* a-SiO2 slab with 4.1 surface OH per nm², reaction Ru(tmm)(CO)3 → Ru(tmm)(CO)2* + CO (Ru(tmm)(CO)3 = tricarbonyl(trimethylenemethane)ruthenium) at a full inhibitor layer of acetic acid (bound by AcOH + OH* → C2H3O2* + H2O; 3.4 per nm²), less one molecule per cell,, 1.45 nm² periodic slab, gas held at 10 Pa: transition-state theory on optB88-vdW//r2SCAN+rVV10 (remark: not checked against measurements; one patch of a glass that a learned potential made; the slab has a lower form; with estimated vibrations) log10 of the net turnover frequency in s⁻¹ at 150 °C, neglecting competing reactions -13.0, log10 of the net turnover frequency in s⁻¹ at 250 °C, neglecting competing reactions -10.8, log10 of the net turnover frequency in s⁻¹ at 350 °C, neglecting competing reactions -9.3